First-principles data

Sr3LaV3O12 [Cm] was studied in r²SCAN, where its lanthanum 5d occupation number per atom equals 1.1, its mean energy of the filled lanthanum 5d states measured from the valence band edge equals -2.59 eV, its lanthanum 4f occupation number per atom equals 0.2, its mean energy of the filled lanthanum 4f states measured from the valence band edge equals -1.69 eV, its vanadium 3d occupation number per atom equals 3.0 and its mean energy of the filled vanadium 3d states measured from the valence band edge equals -2.89 eV.
Within r²SCAN, AlSnAsO₆ [P-31c] is found to have an aluminum 3p occupation number per atom of 0.6, a mean energy of the filled aluminum 3p states measured from the valence band edge of -3.86 eV, a tin 5s occupation number per atom of 0.7, a mean energy of the filled tin 5s states measured from the valence band edge of -6.94 eV, a tin 5p occupation number per atom of 0.9 and a mean energy of the filled tin 5p states measured from the valence band edge of -4.50 eV.
Within r²SCAN, Cu₅Au₂Zn₄ [C2/m] is found to have a copper 3d occupation number per atom of 9.8, a barycentre of the filled part of the Cu 3d band referenced to the Fermi energy of -3.08 eV, a gold 5d occupation number per atom of 9.8, a barycentre of the filled part of the Au 5d band referenced to the Fermi energy of -5.28 eV, a zinc 3d occupation number per atom of 10 and a barycentre of the filled part of the Zn 3d band referenced to the Fermi energy of -7.82 eV.
Ca₃LaCr₂Ti₂O₁₂ [P1] was studied in r2SCAN+U, where its lanthanum 5d occupation number per atom equals 1.2, its mean energy of the filled lanthanum 5d states measured from the valence band edge equals -3.61 eV, its lanthanum 4f occupation number per atom equals 0.2, its mean energy of the filled lanthanum 4f states measured from the valence band edge equals -2.51 eV, its chromium 3d occupation number per atom equals 4.0 and its mean energy of the filled chromium 3d states measured from the valence band edge equals -2.90 eV.
BiWSbO₆ [C2] was studied in r²SCAN, where its antimony 5s occupation number per atom equals 1.6, its mean energy of the filled antimony 5s states measured from the valence band edge equals -5.56 eV, its antimony 5p occupation number per atom equals 1.5, its mean energy of the filled antimony 5p states measured from the valence band edge equals -3.36 eV, its oxygen 2p occupation number per atom equals 4.9 and its mean energy of the filled oxygen 2p states measured from the valence band edge equals -3.08 eV.
Within r²SCAN, TlPbAlF₆ [Imma] is found to have a thallium 6s occupation number per atom of 1.9, a mean energy of the filled thallium 6s states measured from the valence band edge of -2.02 eV, a thallium 6p occupation number per atom of 0.3, a mean energy of the filled thallium 6p states measured from the valence band edge of -3.06 eV, a lead 6s occupation number per atom of 1.9 and a mean energy of the filled lead 6s states measured from the valence band edge of -4.49 eV.
Within r2SCAN+rVV10, KNa3Br4 [Cmmm] is found to have a potassium 3p occupation number per atom of 6.0, a mean energy of the filled potassium 3p states measured from the valence band edge of -11.33 eV, a bromine 4p occupation number per atom of 5.8 and a mean energy of the filled bromine 4p states measured from the valence band edge of -0.79 eV.
Li₂HgGeSe₄ [I-42m] was studied in r2SCAN+rVV10, where its mercury 5d occupation number per atom equals 10, its mean energy of the filled mercury 5d states measured from the valence band edge equals -6.01 eV, its germanium 4s occupation number per atom equals 1.3, its mean energy of the filled germanium 4s states measured from the valence band edge equals -9.29 eV, its germanium 4p occupation number per atom equals 2.2 and its selenium 4p occupation number per atom equals 4.8.
Within r²SCAN, Sr₃Mg₂Al₇ [R-3m] is found to have an aluminum 3p occupation number per atom of 2.7 and a barycentre of the filled part of the Al 3p band referenced to the Fermi energy of -2.60 eV.
Within r²SCAN, LaYPd₅Si₂ [P4/mmm] is found to have a palladium 4d occupation number per atom of 9.3, a barycentre of the filled part of the Pd 4d band referenced to the Fermi energy of -3.49 eV, a silicon 3p occupation number per atom of 3.0 and a barycentre of the filled part of the Si 3p band referenced to the Fermi energy of -3.66 eV.
Within r2SCAN+rVV10, BaPdSnBi [Cmcm] is found to have a tin 5p occupation number per atom of 2.9, a barycentre of the filled part of the Sn 5p band referenced to the Fermi energy of -2.64 eV, a bismuth 6s occupation number per atom of 1.8, a barycentre of the filled part of the Bi 6s band referenced to the Fermi energy of -10.99 eV, a bismuth 6p occupation number per atom of 3.8 and a barycentre of the filled part of the Bi 6p band referenced to the Fermi energy of -2.54 eV.
Within r²SCAN, Sc₅MgNi₆ [Immm] is found to have a scandium 3d occupation number per atom of 2.0, a barycentre of the filled part of the Sc 3d band referenced to the Fermi energy of -2.19 eV, a nickel 3d occupation number per atom of 8.9 and a barycentre of the filled part of the Ni 3d band referenced to the Fermi energy of -2.02 eV.
Ba₂SnS₄ [P2₁/m] was studied in r2SCAN+rVV10, where its barium 5p occupation number per atom equals 6.0, its mean energy of the filled barium 5p states measured from the valence band edge equals -12.15 eV, its tin 5s occupation number per atom equals 1.1, its mean energy of the filled tin 5s states measured from the valence band edge equals -8.35 eV, its tin 5p occupation number per atom equals 2.1 and its sulfur 3p occupation number per atom equals 5.0.
Pd₅Sb₂Se₂ [C2/m] was studied in r²SCAN, where its selenium 4p occupation number per atom equals 4.4 and its barycentre of the filled part of the Se 4p band referenced to the Fermi energy equals -3.87 eV.
Ba₂AuIn₃Sn₄ [P-4m2] was studied in r²SCAN, where its barium 5p occupation number per atom equals 6.0, its barycentre of the filled part of the Ba 5p band referenced to the Fermi energy equals -14.47 eV, its gold 5d occupation number per atom equals 9.7, its barycentre of the filled part of the Au 5d band referenced to the Fermi energy equals -4.42 eV, its indium 5s occupation number per atom equals 1.2 and its barycentre of the filled part of the In 5s band referenced to the Fermi energy equals -6.07 eV.
Mg4P2O [I4/mmm] was studied in r²SCAN, where its phosphorus 3p occupation number per atom equals 5.0, its mean energy of the filled phosphorus 3p states measured from the valence band edge equals -1.87 eV, its oxygen 2p occupation number per atom equals 5.5 and its mean energy of the filled oxygen 2p states measured from the valence band edge equals -5.12 eV.
K3AgSn3Se8 [P4/nbm] was studied in r2SCAN+rVV10, where its tin 5p occupation number per atom equals 2.0, its selenium 4p occupation number per atom equals 4.7 and its mean energy of the filled selenium 4p states measured from the valence band edge equals -2.08 eV.
HfPd₄Al₃ [R-3m] was studied in r²SCAN, where its hafnium 5d occupation number per atom equals 2.9, its barycentre of the filled part of the Hf 5d band referenced to the Fermi energy equals -3.35 eV, its palladium 4d occupation number per atom equals 9.3, its barycentre of the filled part of the Pd 4d band referenced to the Fermi energy equals -4.11 eV, its aluminum 3p occupation number per atom equals 2.2 and its barycentre of the filled part of the Al 3p band referenced to the Fermi energy equals -3.94 eV.
Y₂SbP [R-3m] was studied in r2SCAN+rVV10, where its yttrium 4d occupation number per atom equals 2.0, its antimony 5s occupation number per atom equals 1.5, its barycentre of the filled part of the Sb 5s band referenced to the Fermi energy equals -8.96 eV, its antimony 5p occupation number per atom equals 3.9, its barycentre of the filled part of the Sb 5p band referenced to the Fermi energy equals -2.04 eV and its phosphorus 3p occupation number per atom equals 4.0.
Within r2SCAN+rVV10, C₁₄H₁₈N₂O₄ [P-1] is found to have a carbon 2p occupation number per atom of 2.7, a mean energy of the filled carbon 2p states measured from the valence band edge of -4.92 eV, a hydrogen 1s occupation number per atom of 0.7, a mean energy of the filled hydrogen 1s states measured from the valence band edge of -5.58 eV, an oxygen 2p occupation number per atom of 4.7 and a mean energy of the filled oxygen 2p states measured from the valence band edge of -2.41 eV.
KCdSb [P4/nmm] was studied in r2SCAN+rVV10, where its antimony 5p occupation number per atom equals 4.6 and its mean energy of the filled antimony 5p states measured from the valence band edge equals -1.98 eV.
Nb5Ru6Sb [Immm] was studied in r²SCAN, where its antimony 5p occupation number per atom equals 3.2 and its barycentre of the filled part of the Sb 5p band referenced to the Fermi energy equals -5.14 eV.
Within r2SCAN+rVV10, YbBiBr6 [R3] is found to have an ytterbium 5d occupation number per atom of 1.9, an ytterbium 4f occupation number per atom of 13.2, a mean energy of the filled ytterbium 4f states measured from the valence band edge of -1.73 eV, a bismuth 6s occupation number per atom of 2.0, a mean energy of the filled bismuth 6s states measured from the valence band edge of -9.04 eV and a bismuth 6p occupation number per atom of 2.0.
RhPt₂Al₃ [P4/mmm] was studied in r²SCAN, where its rhodium 4d occupation number per atom equals 8.5, its barycentre of the filled part of the Rh 4d band referenced to the Fermi energy equals -3.52 eV, its platinum 5d occupation number per atom equals 9.1, its barycentre of the filled part of the Pt 5d band referenced to the Fermi energy equals -4.55 eV, its aluminum 3p occupation number per atom equals 2.2 and its barycentre of the filled part of the Al 3p band referenced to the Fermi energy equals -5.20 eV.
GdCo₂B₂C [I4/mmm] was studied in r²SCAN, where its boron 2p occupation number per atom equals 2.6, its barycentre of the filled part of the B 2p band referenced to the Fermi energy equals -4.31 eV, its carbon 2p occupation number per atom equals 3.3 and its barycentre of the filled part of the C 2p band referenced to the Fermi energy equals -4.48 eV.
Zr₃Ru₄Ga [P4/mmm] was studied in r²SCAN, where its zirconium 4d occupation number per atom equals 2.9, its barycentre of the filled part of the Zr 4d band referenced to the Fermi energy equals -2.77 eV, its ruthenium 4d occupation number per atom equals 7.4, its barycentre of the filled part of the Ru 4d band referenced to the Fermi energy equals -2.44 eV, its gallium 4s occupation number per atom equals 1.1 and its barycentre of the filled part of the Ga 4s band referenced to the Fermi energy equals -7.27 eV.
BaAu₂ [P6/mmm] was studied in r²SCAN, where its barium 5p occupation number per atom equals 6.0, its barycentre of the filled part of the Ba 5p band referenced to the Fermi energy equals -14.05 eV, its gold 5d occupation number per atom equals 9.8 and its barycentre of the filled part of the Au 5d band referenced to the Fermi energy equals -4.46 eV.
Within r2SCAN+rVV10, Rb₃LaY₂Te₆ [C2/m] is found to have a tellurium 5s occupation number per atom of 1.7, a mean energy of the filled tellurium 5s states measured from the valence band edge of -9.85 eV, a tellurium 5p occupation number per atom of 4.8 and a mean energy of the filled tellurium 5p states measured from the valence band edge of -1.48 eV.
Within r2SCAN+U+rVV10, CrIrBr6 [C2] is found to have a chromium 3d occupation number per atom of 4.6, a mean energy of the filled chromium 3d states measured from the valence band edge of -2.95 eV, an iridium 5d occupation number per atom of 7.6, a mean energy of the filled iridium 5d states measured from the valence band edge of -2.27 eV, a bromine 4p occupation number per atom of 5.3 and a mean energy of the filled bromine 4p states measured from the valence band edge of -3.02 eV.
Within r²SCAN, Ca2Rh3CuSn4 [P-4m2] is found to have a tin 5p occupation number per atom of 2.9 and a barycentre of the filled part of the Sn 5p band referenced to the Fermi energy of -3.08 eV.
Within r²SCAN, YbMgPd [Pnma] is found to have an ytterbium 5d occupation number per atom of 1.9, a barycentre of the filled part of the Yb 5d band referenced to the Fermi energy of -2.42 eV, an ytterbium 4f occupation number per atom of 13.7, a barycentre of the filled part of the Yb 4f band referenced to the Fermi energy of -0.30 eV, a palladium 4d occupation number per atom of 9.5 and a barycentre of the filled part of the Pd 4d band referenced to the Fermi energy of -3.32 eV.
RhPdGe₂ [P2₁/m] was studied in r²SCAN, where its rhodium 4d occupation number per atom equals 8.4, its barycentre of the filled part of the Rh 4d band referenced to the Fermi energy equals -2.96 eV, its palladium 4d occupation number per atom equals 9.2, its barycentre of the filled part of the Pd 4d band referenced to the Fermi energy equals -3.80 eV, its germanium 4s occupation number per atom equals 1.4 and its barycentre of the filled part of the Ge 4s band referenced to the Fermi energy equals -9.02 eV.